First-principles data

We ran r²SCAN on Cl substituting for C (Cl_{C}) (site 3 of 3) in rhombohedral hafnium titanium carbide Hf4Ti4C5 in R3m, rhombohedral (1 out of 10) and found that its density of states N(E) averaged over approximately EF ± 0.4 eV is 0.412 states/eV per atom.
When neutral antisite Sc on the Pt sublattice (Sc_{Pt}) in tetragonal ScPt2Zn intermetallic in I4/mmm, tetragonal (32 atoms/cell) is calculated with vdW-DF3-opt1, the density of states N(E) averaged over approximately EF ± 0.4 eV is 0.383 states/eV per atom.
We ran r²SCAN on Sc substituting for Ge in MnGaGe in P4/nmm (1 in 8) and found that its density of states N(E) averaged over approximately EF ± 0.4 eV is 0.486 states/eV per atom, its electron spin polarization in an energy window around EF is -21.98 %, its total spin moment ms of the cell is 25.19 Bohr magnetons and its largest local spin magnetic moment μ_spin is 3.430 Bohr magnetons.
When Bi substituting for Nb in rock-salt NbC in Fm-3m (1 in 16) is calculated with HSE, the density of states N(E) averaged over approximately EF ± 0.4 eV is 0.261 states/eV per atom.
We ran optB86b-vdW on InSnBi in P3m1 and found that its density of states N(E) averaged over approximately EF ± 0.4 eV is 0.542 states/eV per atom.
We ran vdW-DF3-opt2 on trigonal Ta3Cr8Ga intermetallic in P3m1, trigonal and found that its density of states N(E) averaged over approximately EF ± 0.4 eV is 0.835 states/eV per atom.
We ran HSE12s+SOC on trigonal RuRh7Pt4 intermetallic in P-3m1, trigonal and found that its density of states N(E) averaged over approximately EF ± 0.4 eV is 0.971 states/eV per atom.
We ran HSE on delafossite PdCoO2 in R-3m, rhombohedral (remark: doubtful: the average over energy may be far from the value at the Fermi level itself, and can even change the other way) and found that its density of states N(E) averaged over approximately EF ± 0.4 eV is 0.078 states/eV per atom.
When Zn substituting for Si (Zn_{Si}) in A15 W3Si (1 out of 8) is calculated with r²SCAN, the density of states N(E) averaged over approximately EF ± 0.4 eV is 0.407 states/eV per atom.
We ran r²SCAN on monoclinic magnesium osmium ruthenium oxide Mg2OsRuO8 in P2, monoclinic (remark: doubtful) and found that its density of states N(E) averaged over approximately EF ± 0.4 eV is 0.330 states/eV per atom, its electron spin polarization in an energy window around EF is -16.84 %, its largest local spin magnetic moment μ_spin is 1.698 Bohr magnetons and its MgRuO4–MgOsO4 mixing energy (P2/c endmembers as reference) is -52.22 meV per atom.
When triclinic hafnium zirconium zinc nitride HfZr17Zn3N3 in P1, triclinic is calculated with optPBE-vdW, the density of states N(E) averaged over approximately EF ± 0.4 eV is 0.861 states/eV per atom.
We ran GGA-PBEsol on ZrNiCu4 in F-43m and found that its density of states N(E) averaged over approximately EF ± 0.4 eV is 0.488 states/eV per atom.